- amorphous Ta33Nb30Ti25Ga12 oxide: r2SCAN+rVV10 (remark: a learned potential made the glass; this method failed its lab check; its conductivities tend to be low) Allen-Feldman thermal conductivity at 300 K 0.739 W/(m K), thermal diffusivity at 300 K 0.334 mm²/s
- amorphous Si68Al32 oxide: r2SCAN+rVV10 (remark: a learned potential made the glass; this method failed its lab check; its conductivities tend to be low) Allen-Feldman thermal conductivity at 300 K 0.908 W/(m K), thermal diffusivity at 300 K 0.518 mm²/s
- amorphous Sn74Zn26 oxide: r2SCAN+rVV10 (remark: a learned potential made the glass; this method failed its lab check; its conductivities tend to be low) Allen-Feldman thermal conductivity at 300 K 0.827 W/(m K), thermal diffusivity at 300 K 0.327 mm²/s
- a-Al2O3–TiO2–SiO2–La2O3 (29.3 mol% Al2O3, 44 mol% TiO2, 22.7 mol% SiO2, 4 mol% La2O3): r2SCAN+rVV10 (remark: a learned potential made the glass; this method failed its lab check; its conductivities tend to be low) Allen-Feldman thermal conductivity at 300 K 1.09 W/(m K), thermal diffusivity at 300 K 0.461 mm²/s
- amorphous Ge25Ga12Se63: r2SCAN+rVV10 (remark: a learned potential made the glass; this method failed its lab check; its conductivities tend to be low) Allen-Feldman thermal conductivity at 300 K 0.184 W/(m K), thermal diffusivity at 300 K 0.134 mm²/s
- a-Ge23As18Sb18Se41 (at.%): r2SCAN+rVV10 (remark: a learned potential made the glass; this method failed its lab check; its conductivities tend to be low) Allen-Feldman thermal conductivity at 300 K 0.155 W/(m K), thermal diffusivity at 300 K 0.112 mm²/s
- a-Ta2O5–HfO2–ZrO2–Nb2O5 (40.1 mol% Ta2O5, 39.4 mol% HfO2, 14.6 mol% ZrO2, 5.8 mol% Nb2O5): r2SCAN+rVV10 (remark: a learned potential made the glass; this method failed its lab check; its conductivities tend to be low) Allen-Feldman thermal conductivity at 300 K 0.714 W/(m K), thermal diffusivity at 300 K 0.314 mm²/s
- a-In2O3–Al2O3–ZnO (66.4 mol% In2O3, 20.6 mol% Al2O3, 13.1 mol% ZnO): r2SCAN+rVV10 (remark: a learned potential made the glass; this method failed its lab check; its conductivities tend to be low) Allen-Feldman thermal conductivity at 300 K 0.777 W/(m K), thermal diffusivity at 300 K 0.310 mm²/s
- a-Si91C9 (ρ = 2.411 g/cm³): r2SCAN+rVV10 (remark: a learned potential made the glass; this method failed its lab check; its conductivities tend to be low) Allen-Feldman thermal conductivity at 300 K 0.740 W/(m K), thermal diffusivity at 300 K 0.421 mm²/s
- amorphous La50Ta19Hf17Bi14 oxide: r2SCAN+rVV10 (remark: a learned potential made the glass; this method failed its lab check; its conductivities tend to be low) Allen-Feldman thermal conductivity at 300 K 0.686 W/(m K), thermal diffusivity at 300 K 0.312 mm²/s
- a-Ta2O5–GeO2 (43.9 mol% Ta2O5, 56.1 mol% GeO2): r2SCAN+rVV10 (remark: a learned potential made the glass; this method failed its lab check; its conductivities tend to be low) Allen-Feldman thermal conductivity at 300 K 0.599 W/(m K), thermal diffusivity at 300 K 0.290 mm²/s
- a-Ge49Te29Se22 (at.%): r2SCAN+rVV10 (remark: a learned potential made the glass; this method failed its lab check; its conductivities tend to be low) Allen-Feldman thermal conductivity at 300 K 0.178 W/(m K), thermal diffusivity at 300 K 0.128 mm²/s